First-principles data

In3AlAs4 (indium aluminum arsenide) (P3m1) by DFT-HSE06 -> theoretical minimum direct band gap 0.691 eV
ZrSnPt2S8 (zirconium tin platinum sulfide) (C2/m) by GFN1-xTB (tight binding) -> theoretical minimum direct band gap 0.837 eV
HfTiO4 (Pc) by DFT (LDA) -> average Ti-site bond length (7 nearest neighbors) 2.100 angstrom
KCoO2 (I-4) by DFT-PBE -> maximum local spin moment 2.172 μB